Simulation summary

HSE06 hybrid DFT run on zinc-blende GaAs (space group F-43m), N on As's site next to interstitial H, charge 0, spin 1/2, about C3v symmetry, nucleus: As with 4 Ga at 2.45 Å, 6.08 Å from the atom with the most spin, mean of 3 alike finished: quadrupole coupling eQVzz/h of ⁷⁵As = -3.84 MHz, field-gradient asymmetry η = 0.55, net spin on the atom (in its Voronoi cell) = 0.019 electrons, net s spin on the atom (in its PAW sphere) = 0.003 electrons, net p spin on the atom (in its PAW sphere) = 0.009 electrons